crystal; symmetry; case; theory; remark; result; measured
Ti4CN; Cmmm; (100) surface, 14.1 Å film; PBE; -; "average nearest-neighbor distance ⟨d_NN⟩ 2.081 angstrom; slab thickness d between the centres of the outermost atoms 13.11 angstrom; shortest interatomic contact 2.025 angstrom"; -
LaGa2; #74; -; PBEsol; -; density of electronic states g(E) within roughly 0.2 eV on either side of the Fermi level 0.595 states/eV per atom; -
TaN(10-10) surface; #194; thickness t = 10.1 Å; PBE; -; E_surf 1.74 J/m2; -
CdZn4S3Te2; R3m; -; PBE+D3(BJ); -; minimum optical phonon frequency ω_min at the Γ point (imaginary modes negative) -85.59 cm-1; -
HfO2(1 0 0) surface; #29; thickness t = 13.2 Å; LDA; -; calculated bandgap energy 3.96 eV; bulk HfO2 (phase not stated): band gap = 5.8 eV (approximate)
cubic Na3SbSe4; I-43m; P substituting for Se, 1 in 16; PBEsol; -; "calculated largest eigenvalue gap in the neighborhood of the Fermi level 0.439 eV; calculated ε(lowest unoccupied) − ε(highest occupied) 0.000 eV"; -
Sr6AlGaN6; P-6; -; PBE; -; formation energy per atom -0.70 eV atom⁻¹; -
HfZr2Se6; #148; freestanding sheet, 3-layer-thick film; PET-MAD-S 1.6+D3(BJ) (machine-learned potential); -; cleavage energy 0.34 J/m2; -
SnSSe; -; F substituting for S in a sheet, 14.3% F; PBE+D3(BJ); doubtful; vacuum work function 5.26 eV; -
PdAu; R-3m; Pt substituting for Pd, under +1% of biaxial strain in the (0001) plane ({111} on the underlying cubic axes), 1 in 16; PBEsol; -; substitutional energy 0.18 eV; -
Ge2N2O; #36; -; r2SCAN; -; bulk modulus B_0 85 GPa; -
BaSrIn2O5; #9; neutral In-site vacancy (V_{In}) (4-fold site), 36-atom simulation cell; r2SCAN; -; "net spin magnetisation per cell 3 μB; max. atomic spin moment m_s 0.760 μB"; -
alpha-CdSO4; -; neutral Cd-site vacancy (V_{Cd}), 24-atom simulation cell; PBEsol; -; "calculated largest eigenvalue gap in the neighborhood of the Fermi level 3.501 eV; calculated ε(lowest unoccupied) − ε(highest occupied) 0.000 eV"; -
Mo; Im-3m; (111) surface, 4.5 Å film; BLYP; doubtful: it includes the strain energy of another functional's geometry; E_surf 2.40 J/m2; Mo (Im-3m): mean surface energy = 1.96 J/m² (solid-vapor, at the melting point)
HfSSe; -; freestanding sheet; r2SCAN; -; electron affinity (EA) 4.97 eV; -
IrS2; Pa-3; Nb substituting for Ir, 1 in 8; PBE; doubtful; density of electronic states g(E) within roughly 0.4 eV on either side of the Fermi level 0.363 states/eV per atom; -